gaseous Fe(CO)3(NCMe), name: (acetonitrile)tricarbonyliron / ωB97M-V//ωB97X-D3(BJ) / Fe 3d share of the extra electron's orbital in the rearranged anion 67 % / C 2p share of the extra electron's orbital in the rearranged anion 11 % / C 2s share of the extra electron's orbital in the rearranged anion 10 % / O 2p share of the extra electron's orbital in the rearranged anion 4 % / share of the extra electron's orbital in the rearranged anion that lies outside the free atoms' occupied shells 4 % / root-mean-square radius of the extra electron's orbital in the rearranged anion 1.4 Å